First-principles data

BaAu$_{2}$Sn$_{2}$ (No. 139) (on the lattice of BaAu2Ga2) was studied in HSE12s, where its DOS within ~0.2 eV of E$_{F}$ equals 0.362 states/eV per atom.

W$_{2}$Mo$_{2}$GeSi$_{7}$ (No. 99) was studied in HSE12, where its volume per atom equals 13.4 Å³ per atom.

Within DFT-HSE06, fluorite CdF2 (Fm-3m) is found to have a calculated electronic band gap of 5.19 eV. When it is measured, the band gap is 8.0 eV (approximate).

Within PET-OMat-S (machine-learned potential), Be$_{2}$Zn$_{4}$Se$_{2}$Te$_{3}$S (No. 8) is found to have an isotropic aggregate V$_{S}$ of 2.455 km s⁻¹ and a θ$_{D}$ from the mean sound velocity of 283.3 K.

Na$_{2}$ZrBr$_{6}$ (No. 225) was studied in DFT-r2SCAN, where its softest optical mode frequency at q = 0 (negative if unstable) equals -75.76 cm⁻¹, its average high-frequency dielectric constant equals 3.380, its direction-averaged n(0) equals 1.839 and its linear birefringence (e-ray index minus o-ray index) equals 0.000.

SrZn$_{2}$InGa (No. 107) was studied in rev-vdW-DF2, where its DOS within ~0.2 eV of E$_{F}$ equals 0.348 states/eV per atom.

Within vdW-DF3-opt1, mercury(II) molybdate (HgMoO$_{4}$) (No. 15) (+1.2% biaxial strain in the (100) plane) is found to have an E$_{strain}$ of 0.864 meV/atom and an average of the two in-plane principal stresses (tension taken as positive) of 0.998 GPa.

AlIn$_{5}$SbAs$_{5}$ (No. 1) was studied in DFT-PBEsol, where its polycrystalline P-wave velocity equals 3.910 km s⁻¹, its isotropic aggregate V$_{S}$ equals 2.109 km s⁻¹ and its θ$_{D}$ from the mean sound velocity equals 229.1 K.

Within optB88-vdW, Ca$_{4}$GeTe$_{5}$ (No. 139) is found to have a calculated electronic band gap of 0.99 eV.

Within DFT-HSE06, LaRh$_{2}$Si$_{2}$N (No. 139) (+3% biaxial strain in the (100) plane) is found to have a calculated electronic band gap of 0.00 eV.

Within DFT-r2SCAN, ZrNH (F-43m) is found to have a softest optical mode frequency at q = 0 (negative if unstable) of 347.4 cm⁻¹.

Within HISS, Sn$_{2}$GeSi$_{5}$ (No. 111) is found to have a C13 of 53.83 GPa, a C33 of 143.5 GPa, a C44 of 69.12 GPa, a ν$_{H}$ of 0.218, an empirically estimated Vickers hardness of 8.698 GPa and a polycrystalline P-wave velocity of 6.322 km s⁻¹.

Within DFT-HSE06, CaIrPtSi2 (I-4m2) is found to have a C33 of 255.2 GPa, a C44 of 95.81 GPa, a ν$_{H}$ of 0.234, a polycrystalline P-wave velocity of 5.458 km s⁻¹, an isotropic aggregate V$_{S}$ of 3.218 km s⁻¹ and a θ$_{D}$ from the mean sound velocity of 415.8 K.

AgCuAl$_{6}$ (No. 123) was studied in DFT-HSE06 (remark: doubtful: it includes the strain energy of another functional's geometry), where its E$_{form}$ equals 0.02 eV atom⁻¹.

ScPt$_{2}$Zn (No. 123) was studied in optB88-vdW, where its DOS within ~0.2 eV of E$_{F}$ equals 0.285 states/eV per atom and its mean magnitude of the group velocity on the Fermi surface equals 7.295 10⁵ m/s.

MnPd2PtO6 (Cmmm) was studied in WC, where its DOS within ~0.2 eV of E$_{F}$ equals 0.407 states/eV per atom, its spin polarisation in the vicinity of the Fermi level equals -24.58 % and its maximum local spin moment equals 4.111 μ_B.